{"compound": "Y₂CoZn", "space_group": "#123", "system": "(110)-oriented surface, 4.8 Å thick film", "method": "PBEsol", "surface energy [J/m2]": 1.1}
{"compound": "Ba₂Ca₃Ag₂", "space_group": "#12", "system": "(001)-oriented surface, 8.8 Å thick film", "method": "PET-MAD-S 1.6 (machine-learned potential)", "surface energy [J/m2]": 0.5}
{"compound": "Pb2CdSnSe4", "space_group": "R3m", "system": "(11-20) surface, 4.2 Å film", "method": "SG4", "remark": "doubtful: it includes the strain energy of another functional's geometry", "surface energy [J/m2]": 0.2}
{"compound": "HfAsP", "space_group": "#129", "system": "(100)-oriented surface, 7.2 Å thick film", "method": "SevenNet-l3i5 (machine-learned potential)", "surface energy [J/m2]": 1.5}